{"formula": "LiAgSe", "sg": "Cmme", "xc": "r²SCAN", "mean atomic volume [Å^3/atom]": 21.6}